3C-gallium monophosphide, H$_{i}$–N$_{P}$ complex, charge 0, spin 1/2, about C3v symmetry, nucleus: P with 4 Ga at 2.35 to 2.36 Å, 5.81 Å from the atom with the most spin, mean of 3 alike by PBEsol on HSE06 geometries (remark: the isotropic part lacks core polarization; in a test radical the isotropic part was over 25% off the all-electron value) => isotropic ³¹P hyperfine coupling constant 64.4 MHz, dipolar ³¹P hyperfine coupling T (A∥ = A$_{iso}$ + 2T) 6.13 MHz